Calculated properties

Q: What does DFT-PBEsol give for F in dilute solid solution in Zr₂TiN₃ [Immm]?
A: The heat of solution of fluorine on the nitrogen sublattice is -2.90 eV, the ΔH_sol(F on N site) at saturation is 1.48 eV and the misfit volume of substitutional fluorine on the nitrogen sublattice is 4.0 Å3.

Q: What does DFT-r2SCAN give for a dilute F solute in HfTi4N6 [Cmcm]?
A: The heat of solution of fluorine on the nitrogen sublattice is -2.92 eV, the ΔH_sol(F on N site) at saturation is 1.25 eV and the misfit volume of substitutional fluorine on the nitrogen sublattice is 1.1 Å3.

Q: What does DFT-r2SCAN give for F in dilute solid solution in Ti₇TaN₈ [Fm3̄m]?
A: The heat of solution of fluorine on the nitrogen sublattice is -2.96 eV, the ΔH_sol(F on N site) at saturation is 1.39 eV and the misfit volume of substitutional fluorine on the nitrogen sublattice is 4.6 Å3.